compound; space group; case; functional; work function [eV]
BaCoSi; P4/nmm; (100) slab, 9.7 Å thick; DFT (PBEsol); 2.70